crystal; functional; remark; grain boundary energy (γgb) [J m⁻²]; interfacial excess volume per unit area [angstrom]
[1-210] symmetric tilt grain boundary with boundary plane (40-45) in hcp Ru; r²SCAN; this method missed its lab check; 1.773; 0.24